DFT results

When orthorhombic intermetallic Zr4Zn6Al3Sn3 [Fmmm] is calculated with OFR2 (remark: doubtful: it includes the strain energy of another functional's geometry), the energy of mixing ΔE_mix (reference states: Zr2Zn3Al3 and Zr2Zn3Sn3, both in space group Pmmm) is -30.78 meV/atom.